We ran r2SCAN+rVV10//rev-vdW-DF2 on PtCl2(CO)2 adsorbed on Si-terminated PtSi(011) (axes b < a < c) precovered with 3.8 N(CH3)2 per nm² (1.58 nm² cell) (remark: the same calculation in rev-vdW-DF2 missed its lab check on clean surfaces; an adsorbed state may be short-lived; it may split as it lands; a pose with a barely broken bond is lower; it binds differently on the clean surface) and found that its change in adsorption energy from the clean surface (positive if weaker) is 0.74 eV. When the reaction AlCl3 → AlCl2* + Cl* (dissociative adsorption) on clean Ta(110) (surface supercell of 1.23 nm²) is calculated with rev-vdW-DF2//r2SCAN+rVV10 (remark: not checked against measurements; other bonds change too), the reaction energy (from the separated reactants to the product) is -3.89 eV. We ran r2SCAN+rVV10 on rescaled r2SCAN geometries on P trapped at a vacancy of Ta in hexagonal TaN (P-62m) (energetically preferred Ta site, P adjacent to 3 N, includes forming the vacancy, P2 gas as the phosphorus source, removed atom going to pure tantalum) (remark: not checked against measurements) and found that its solution energy (without zero-point energy) is 3.22 eV and its solution energy (with zero-point energy from r2SCAN) is 3.26 eV. We ran TASK on a Si vacancy near the interface of SiO2 on Si0.5Ge0.5(001) strained to Si (4.9 Å into the Si0.5Ge0.5 from interface 1, at a site bonded to 2 Ge + 2 Si) (remark: one site in one model; a nearby site is lower; a lower state of another sort isn't counted; a broken-symmetry spin state; the same calculation in HSE06 missed its lab check) and found that its transition level above valence band of Si0.5Ge0.5 (0/-1) is 0.03 eV. We ran DD-r2SCAN on a C–Ti defect pair (CSi–TiSi) in β-Si₃N₄ (spin-polarized, total moment 1 μB at charge state -1 and 0 μB at charge state -2, not the lowest-energy structure but a metastable one at charge state -1) (remark: the spin is unsure; a lower electronic state was found; from an extrapolated curve; such barriers missed their lab check, and real ones can be far lower) and found that its classical capture barrier from the configuration-coordinate curves (hole capture at charge -2) is 1.81 eV. We ran harmonic transition-state theory on RPBE//rev-vdW-DF2 on the surface reaction CH₃OH* → CH₂OH* + H* over Ru(0001) at a chd coverage of 1.9 per nm² (1.59 nm² cell, chd: 1,3-cyclohexadiene) (remark: the reactant is unbound in this method, so this means little) and found that its log10 of the forward rate constant in s⁻¹ (200 °C) is 2.8, its log10 of the forward rate constant in s⁻¹ (300 °C) is 4.4 and its log10 of the forward rate constant in s⁻¹ (400 °C) is 5.5. When Ba in place of Pb at the head-to-tail 90° domain wall on (101) in tetragonal PbTiO3 (charge 0, defect at (0, 0, 0) of the non-polar parent's cell, one defect per 89 Å² of wall) is calculated with PBEsol on r2SCAN+rVV10 geometries (remark: not checked against measurements; a lower bound), the highest overall climb for the wall to pass the defect (easier direction) is 0.114 eV, the highest overall climb for the wall to pass the defect (harder direction) is 0.115 eV and the barrier for the same area of wall without the defect is 0.047 eV. When the reactant-complex minimum on the gas-phase potential energy surface for the silylation RuF₅ + SiHCl₃ → Ru(SiCl₃)F₄ + HF (S = 3/2) is calculated with ωB97M-V//ωB97X-D3(BJ) (remark: not checked against measurements), the enthalpy at 298 K relative to the separated reactants is -75.8 kJ/mol. When interstitial C at the 30° Shockley partial in Ge (Fd-3m) (Burgers vector 1/6⟨112⟩, line along ⟨110⟩, glide plane (111), core structure: glide set, with its core atoms paired along the line, one defect per 16.1 Å of line) is calculated with dielectric-dependent r2SCAN hybrid on r2SCAN geometries (remark: the same calculation in r2SCAN missed its lab check in Si; an electronic state is unsure), the binding energy to the dislocation (positive if they attract, Fermi level at mid-gap, charge -1 at the core and 0 in the bulk) is 1.76 eV. We ran DFT-HSE06 on a N–vacancy defect pair (NO–VSc) in bixbyite Sc₂O₃ (ground-state configuration in each charge state) (remark: not checked against measurements) and found that its relaxation volume (charge +1, Fermi level at the valence band top) is 1.1 Å³ and its relaxation volume (charge +1, Fermi level at the conduction band bottom) is 2.4 Å³. We ran PBE0-D3(BJ) on r2SCAN+rVV10 geometries on the reaction Si-O + NH3 → Si-NH2 + H-O of one molecule with one Si-O bond in B-doped silica glass with B/Si = 4/15 (simulated as Si₃₀B₈O₇₂) (a single typical 1.61 Å bond between the attacked Si (bound to 4 O) and the leaving O (bound to 2 Si, bond angle 144°)) (remark: the same calculation in r2SCAN+rVV10 missed its lab check on reaction energies; the glass is a bond-switching model) and found that its reaction energy (from the free gas and the empty glass, negative if favourable) is 0.81 eV. We ran HSE06-D3(BJ)//r2SCAN+rVV10 on the reaction F* + H* → HF(g) (recombinative desorption) at the two atoms of one dimer (Si-F and Si-H) on otherwise clean Si(001)-2×1 (2.36 nm² cell) (remark: r2SCAN+rVV10 missed its lab check on barriers; a lower path may exist; no saddle was found) and found that its activation barrier is 2.89 eV. We ran DFT-r2SCAN on Ga migration by the vacancy mechanism in TiSi2 (Cmcm) (on Si's site, paired with a vacancy of Si, axes a < c < b) and found that its Bader charge of Ga (at the transition state) is -0.18 e, its magnetic moment of Ga (at the transition state) is 0 μB, its relaxation volume (at the transition state) is -2.6 Å³, its shortest Ga-Si distance (at the transition state) is 2.50 Å and its shortest Ga-Ti distance (at the transition state) is 2.68 Å. We ran ωB97M-V//ωB97X-D3(BJ) on gaseous Mo(GeH3O)(OH)Cl2 and found that its ground-state spin multiplicity is 3. We ran PBEsol on HSE06 geometries on Mn incorporated on the La sublattice (MnLa) in hexagonal La₂O₃ (charge -1, spin 5/2, about C3v symmetry, nucleus: Mn with 4 O at 2.08 to 2.15 Å, part of the defect and with the most spin) (remark: not checked against measurements) and found that its quadrupole coupling eQVzz/h of ⁵⁵Mn is 39.2 MHz. We ran HSE06-D3(BJ)//r2SCAN+rVV10 on the reaction O-H* + Zr(NMe2)4 → O-Zr(NMe2)3* + HNMe2 (first ligand exchange) on OH-terminated amorphous SiO₂ (4.1 OH nm⁻²) (simulation cell of area 1.45 nm²) (remark: r2SCAN+rVV10 missed its lab check on barriers; a higher saddle may lie on the way; a lower path may exist; one patch of a glass that a learned potential made; other bonds change too; the saddle covers only a later part of the step; the saddle covers only part of the step) and found that its reverse barrier (from the adsorbed products) is 0.16 eV.